Computed values

Q: What does r²SCAN give for TaCrMn [Imma, #74]?
A: The plasma frequency is 2.71 eV, the rms band velocity at the Fermi level is 1.97 ×10⁵ m/s, the electrical resistivity times electron MFP is 14.4 ×10⁻¹⁶ Ω m², the lowest plasma frequency ω_p is 2.61 eV, the maximum Drude plasma frequency is 2.90 eV and the best-axis ρλ is 12.4 ×10⁻¹⁶ Ω m².